Crystal & Case & Functional & Remark & Result \\
\hline
isolated neutral Be–Zr atom pair & lowest electronic state found, head-on collision, vs. center-of-mass energy & scalar-relativistic MP2 & not checked against measurements & distance of closest approach (at 1000 eV) 0.3494 Å; distance of closest approach (at 3000 eV) 0.2059 Å \\
isolated neutral Al–Cl atom pair & lowest electronic state found, head-on collision, vs. center-of-mass energy & scalar-relativistic Hartree-Fock & not checked against measurements & distance of closest approach (at 1 eV) 1.592 Å; distance of closest approach (at 3 eV) 1.529 Å; distance of closest approach (at 10 eV) 1.389 Å; distance of closest approach (at 30 eV) 1.187 Å; distance of closest approach (at 100 eV) 0.882 Å; distance of closest approach (at 300 eV) 0.624 Å \\
isolated neutral K–Au atom pair & lowest electronic state found, head-on collision, vs. center-of-mass energy & scalar-relativistic CCSD(T) & not checked against measurements & distance of closest approach (at 1 eV) 1.988 Å; distance of closest approach (at 3 eV) 1.865 Å; distance of closest approach (at 10 eV) 1.638 Å; distance of closest approach (at 30 eV) 1.386 Å; distance of closest approach (at 100 eV) 1.101 Å; distance of closest approach (at 300 eV) 0.860 Å \\
isolated neutral Cr–Te atom pair & lowest electronic state found, head-on collision, vs. center-of-mass energy & scalar-relativistic LDA & not checked against measurements & distance of closest approach (at 1 eV) 1.844 Å; distance of closest approach (at 3 eV) 1.769 Å; distance of closest approach (at 10 eV) 1.609 Å; distance of closest approach (at 30 eV) 1.394 Å; distance of closest approach (at 100 eV) 1.118 Å; distance of closest approach (at 300 eV) 0.860 Å \\
isolated neutral B–Zr atom pair & lowest electronic state found, head-on collision, vs. center-of-mass energy & scalar-relativistic CCSD(T) & not checked against measurements & distance of closest approach (at 1000 eV) 0.3761 Å; distance of closest approach (at 3000 eV) 0.2304 Å \\
isolated neutral S–Zr atom pair & lowest electronic state found, head-on collision, vs. center-of-mass energy & scalar-relativistic PBE0 & not checked against measurements & distance of closest approach (at 1000 eV) 0.532 Å; distance of closest approach (at 3000 eV) 0.3603 Å \\
an isolated pair of neutral Si and Ru atoms & lowest electronic state found, head-on collision, by centre-of-mass energy & scalar-relativistic Hartree-Fock & not checked against measurements & distance of closest approach (at 1000 eV) 0.525 Å; distance of closest approach (at 3000 eV) 0.3553 Å \\
an isolated pair of neutral N and Mg atoms & lowest electronic state found, head-on collision, by centre-of-mass energy & scalar-relativistic MP2 & not checked against measurements & distance of closest approach (at 3000 eV) 0.1601 Å \\
isolated neutral Ta–Tl atom pair & lowest electronic state found, head-on collision, vs. center-of-mass energy & scalar-relativistic MP2 & not checked against measurements & distance of closest approach (at 300 eV) 1.021 Å \\
isolated neutral C–Ca atom pair & lowest electronic state found, head-on collision, vs. center-of-mass energy & scalar-relativistic CCSD(T) & not checked against measurements & distance of closest approach (at 1000 eV) 0.3212 Å; distance of closest approach (at 3000 eV) 0.1923 Å \\
isolated neutral Te–Tl atom pair & lowest electronic state found, head-on collision, vs. center-of-mass energy & scalar-relativistic LDA & not checked against measurements & distance of closest approach (at 300 eV) 1.039 Å; distance of closest approach (at 1000 eV) 0.779 Å; distance of closest approach (at 3000 eV) 0.573 Å \\
isolated neutral Ca–Ta atom pair & lowest electronic state found, head-on collision, vs. center-of-mass energy & scalar-relativistic LDA & not checked against measurements & distance of closest approach (at 300 eV) 0.836 Å; distance of closest approach (at 1000 eV) 0.607 Å; distance of closest approach (at 3000 eV) 0.4326 Å \\
isolated neutral Ti–Te atom pair & lowest electronic state found, head-on collision, vs. center-of-mass energy & scalar-relativistic PBE0 & not checked against measurements & distance of closest approach (at 1 eV) 1.896 Å; distance of closest approach (at 3 eV) 1.824 Å; distance of closest approach (at 10 eV) 1.661 Å; distance of closest approach (at 30 eV) 1.431 Å; distance of closest approach (at 100 eV) 1.137 Å; distance of closest approach (at 300 eV) 0.862 Å \\
isolated neutral He–Ar atom pair & lowest electronic state found, head-on collision, vs. center-of-mass energy & scalar-relativistic r²SCAN & this method missed its lab check on noble gases' repulsion below 80 eV & distance of closest approach (at 1000 eV) 0.1906 Å; distance of closest approach (at 3000 eV) 0.0963 Å \\
an isolated pair of neutral S and Br atoms & lowest electronic state found, head-on collision, by centre-of-mass energy & scalar-relativistic MP2 & not checked against measurements & distance of closest approach (at 1000 eV) 0.520 Å \\
isolated neutral He–Tl atom pair & lowest electronic state found, head-on collision, vs. center-of-mass energy & scalar-relativistic r²SCAN & not checked against measurements; lacks spin-orbit coupling, which matters here & distance of closest approach (at 1 eV) 1.893 Å; distance of closest approach (at 3 eV) 1.582 Å; distance of closest approach (at 10 eV) 1.253 Å; distance of closest approach (at 30 eV) 0.977 Å; distance of closest approach (at 100 eV) 0.700 Å \\
isolated neutral Mn–Rb atom pair & lowest electronic state found, head-on collision, vs. center-of-mass energy & scalar-relativistic CCSD(T) & not checked against measurements; less sure, as one determinant describes the pair poorly & distance of closest approach (at 3 eV) 2.172 Å; distance of closest approach (at 10 eV) 1.651 Å \\
isolated neutral Be–Ca atom pair & lowest electronic state found, head-on collision, vs. center-of-mass energy & scalar-relativistic LDA & not checked against measurements & distance of closest approach (at 1000 eV) 0.2788 Å; distance of closest approach (at 3000 eV) 0.1557 Å \\
an isolated pair of neutral Si and Bi atoms & lowest electronic state found, head-on collision, by centre-of-mass energy & scalar-relativistic PBE0 & not checked against measurements; lacks spin-orbit coupling, which matters here & distance of closest approach (at 1 eV) 1.870 Å; distance of closest approach (at 3 eV) 1.786 Å; distance of closest approach (at 10 eV) 1.612 Å; distance of closest approach (at 30 eV) 1.378 Å; distance of closest approach (at 100 eV) 1.086 Å \\
isolated neutral Sc–Tl atom pair & lowest electronic state found, head-on collision, vs. center-of-mass energy & scalar-relativistic LDA & not checked against measurements & distance of closest approach (at 300 eV) 0.882 Å; distance of closest approach (at 1000 eV) 0.644 Å; distance of closest approach (at 3000 eV) 0.4563 Å \\
an isolated pair of neutral Ba and Bi atoms & lowest electronic state found, head-on collision, by centre-of-mass energy & scalar-relativistic r²SCAN & not checked against measurements & distance of closest approach (at 300 eV) 1.070 Å; distance of closest approach (at 1000 eV) 0.798 Å; distance of closest approach (at 3000 eV) 0.584 Å \\
isolated neutral Sn–Ba atom pair & lowest electronic state found, head-on collision, vs. center-of-mass energy & scalar-relativistic ωB97M-V & not checked against measurements & distance of closest approach (at 1000 eV) 0.743 Å; distance of closest approach (at 3000 eV) 0.534 Å \\
isolated neutral P–Cd atom pair & lowest electronic state found, head-on collision, vs. center-of-mass energy & scalar-relativistic LDA & not checked against measurements & distance of closest approach (at 1000 eV) 0.550 Å; distance of closest approach (at 3000 eV) 0.3742 Å \\
isolated neutral Ni–Br atom pair & lowest electronic state found, head-on collision, vs. center-of-mass energy & scalar-relativistic LDA & not checked against measurements & distance of closest approach (at 1000 eV) 0.574 Å; distance of closest approach (at 3000 eV) 0.3994 Å \\
isolated neutral Fe–Ga atom pair & lowest electronic state found, head-on collision, vs. center-of-mass energy & scalar-relativistic PBE0 & not checked against measurements & distance of closest approach (at 1 eV) 1.835 Å; distance of closest approach (at 3 eV) 1.703 Å; distance of closest approach (at 10 eV) 1.480 Å; distance of closest approach (at 30 eV) 1.246 Å; distance of closest approach (at 100 eV) 0.986 Å; distance of closest approach (at 300 eV) 0.759 Å \\
isolated neutral Y–Cs atom pair & lowest electronic state found, head-on collision, vs. center-of-mass energy & scalar-relativistic Hartree-Fock & not checked against measurements & distance of closest approach (at 1000 eV) 0.710 Å; distance of closest approach (at 3000 eV) 0.503 Å \\
isolated neutral Sc–Lu atom pair & lowest electronic state found, head-on collision, vs. center-of-mass energy & scalar-relativistic r²SCAN & not checked against measurements & distance of closest approach (at 1000 eV) 0.606 Å; distance of closest approach (at 3000 eV) 0.4342 Å \\
an isolated pair of neutral Be and Sb atoms & lowest electronic state found, head-on collision, by centre-of-mass energy & scalar-relativistic MP2 & not checked against measurements & distance of closest approach (at 1000 eV) 0.3717 Å; distance of closest approach (at 3000 eV) 0.2318 Å \\
isolated neutral N–Cl atom pair & lowest electronic state found, head-on collision, vs. center-of-mass energy & scalar-relativistic CCSD(T) & not checked against measurements & distance of closest approach (at 1 eV) 1.252 Å; distance of closest approach (at 3 eV) 1.196 Å; distance of closest approach (at 10 eV) 1.081 Å; distance of closest approach (at 30 eV) 0.932 Å; distance of closest approach (at 100 eV) 0.736 Å; distance of closest approach (at 300 eV) 0.520 Å \\
isolated neutral Zr–Ru atom pair & lowest electronic state found, head-on collision, vs. center-of-mass energy & scalar-relativistic Hartree-Fock & not checked against measurements & distance of closest approach (at 1 eV) 1.953 Å; distance of closest approach (at 3 eV) 1.747 Å; distance of closest approach (at 10 eV) 1.536 Å; distance of closest approach (at 30 eV) 1.346 Å; distance of closest approach (at 100 eV) 1.118 Å; distance of closest approach (at 300 eV) 0.905 Å \\
isolated neutral Kr–Ru atom pair & lowest electronic state found, head-on collision, vs. center-of-mass energy & scalar-relativistic Hartree-Fock & not checked against measurements & distance of closest approach (at 1000 eV) 0.648 Å; distance of closest approach (at 3000 eV) 0.4643 Å \\
isolated neutral Ne–Rh atom pair & lowest electronic state found, head-on collision, vs. center-of-mass energy & scalar-relativistic r²SCAN & not checked against measurements & distance of closest approach (at 1000 eV) 0.4816 Å; distance of closest approach (at 3000 eV) 0.3154 Å \\